First-principles data

When a neutral O interstitial defect in Pt3Ni5 in Cmmm (supercell size: 32 atoms) is calculated with DFT-PBEsol (remark: doubtful), the net spin moment of the cell is 17 μB. When a (100)-oriented Ta2WB2 surface in P4/mbm (slab thickness = 18.2 Å) is calculated with AM05 (remark: doubtful: it includes the strain energy of another functional's geometry), the surface energy is 4.2 J/m². We ran DFT (LDA) on As substituting for P in ZnFePO5 in P-1 (1 in 4) (remark: doubtful: it includes the strain energy of another functional's geometry) and found that its substitution energy is 4.2 eV. When Cd4STe3 in Amm2 is calculated with DFT-r2SCAN, the lattice constant a is 4.516 Å, the lattice constant b is 9.051 Å and the lattice constant c is 12.75 Å. We ran PET-OMAD-S (machine-learned potential) on Pt5AgZn6 in Cmmm and found that its volume is 14 Å³ per atom. When a (110)-oriented Fe3Co2 surface in P4/mmm (slab thickness = 4.0 Å) is calculated with DFT-HSE06 (remark: doubtful: it includes the strain energy of another functional's geometry), the surface energy is 2.5 J/m². We ran DFT-HSE06 on a neutral Pd monovacancy (10-fold site) in Pd7InBi2Te2 in I4/mmm (supercell size: 24 atoms) and found that its density of states within about 0.4 eV of the Fermi level is 0.340 states/eV per atom. As measured, ScAlO3 (perovskite, Pnma) has a density of 4.28 g/cm³. When ScAlO3 (scandium aluminate) in P21/m is calculated with DFT-HSE06, the lattice constant a is 5.155 Å, the lattice constant b is 3.234 Å, the lattice constant c is 7.428 Å, the density is 3.371 g/cm³, the mean distance to the nearest neighbour is 1.846 Å and the β of the conventional cell is 107.4 °.